Simulation summary

According to r2SCAN+rVV10, F-covered Cu(110) at a coverage of 11.2 F atoms/nm², starting from the clean surface (0.72 nm² supercell) (remark: a rebuilt layer, which a real surface needn't reach; from a provisional projection) has a mean F-Cu ICOHP (added F bonded to 3 Cu) of -1.15 eV and a mean F-Cu bond order ICOBI (added F bonded to 3 Cu) of 0.13.